formula	symmetry	case	observed	functional	remark	E_form [eV/atom]
Mn7Co	Cmmm, orthorhombic	-	-	DFT-PBEsol	-	0.09
TaVW2	P2/m	-	-	optB86b-vdW	doubtful: it includes the strain energy of another functional's geometry	-0.05
NbSi7C8	R3m, rhombohedral	-	-	DFT-PBE	-	-0.16
LaLuSe3	C2/m, monoclinic	-	-	DFT-PBEsol	-	-1.78
LiAgCS3	Cc, monoclinic	-	-	revPBE	-	-0.26
Li2InAlSe4	I-4, tetragonal	-	-	DFT-PBE	doubtful: it includes the strain energy of another functional's geometry	-0.98
Cr2PBr2I	Pmm2, orthorhombic	-	-	DFT (LDA)	doubtful: it includes the strain energy of another functional's geometry	-0.36
HgCd2ZnO4	P3m1, trigonal	-	-	DFT-PBEsol	-	-0.88
Pd5CoGe3	Amm2, orthorhombic	-	-	WC	-	-0.44
HfZr2SiO8	Pmm2, orthorhombic	-	-	DFT-PBE	-	-2.96
CdSn3O4	-	isolated sheet	-	PW91	-	-1.18
3R-WSe2	R3m, rhombohedral	-	WSe2 (P63/mmc): formation enthalpy -185.3 kJ/mol (298 K)	r2SCAN+rVV10	-	-0.61